{"compound": "niobium carbide (Nb₃C₂)", "space_group": "P4/mbm, tetragonal", "system": "lattice parameters set to Nb₃B₂ values", "method": "HSE06", "electronic DOS in a window of about ±0.2 eV centered on the Fermi energy [states/eV per atom]": 0.397}